## BiGaO₃(0 1 0) surface [Pmc2₁], 11.8 Å thick
HSE results
ionization potential: 5.99 eV